Simulation summary

Ga₄TeSe₂S in No. 156 by PET-MAD-S 1.6+D3(BJ) (machine-learned potential) => frequency of the lowest Γ-point optical mode (negative values denote imaginary frequencies) 20.84 cm⁻¹
Li₂SO₄ (lithium sulfate) in No. 70 by PBEsol => frequency of the lowest Γ-point optical mode (negative values denote imaginary frequencies) -118.2 cm⁻¹, mean clamped-ion dielectric constant 2.560, zero-frequency electronic refractive index (directional average) 1.600; vs observed: Li2SO4 (monoclinic, P21/c): refractive index = 1.465 (at 589 nm, 298 K)
Hf₅N₅O₂ in No. 12, under biaxial strain of -0.8% in the (001) plane by PET-OMat-S (machine-learned potential) => strain energy per atom 2.509 meV per atom, mean biaxial stress (tension positive) -4.327 GPa
In₂Ga₂SSe₃ in No. 156 by PBE+D3(BJ) => calculated direct band gap 0.552 eV
Co₂GeSi in No. 4, +2.4% strain along [001], no Poisson relaxation by r2SCAN (remark: without LO-TO splitting) => top zone-centre optical mode 411 cm⁻¹
TiPtTe₄ in No. 10, at 4 GPa by r2SCAN+D3(BJ) => average volume per atom 24.7 Å^3/atom
HfO₂ (hafnium oxide) in No. 137, uniaxial [100] strain of +3% by HSE06@PBE => calculated E_gap 6.32 eV; vs observed: unstrained HfO2 (monoclinic, P21/c): band gap = 5.7 eV
zinc-blende hafnium carbide, +3% strain along [001], no Poisson relaxation by HSE06@PBE => calculated E_gap 1.00 eV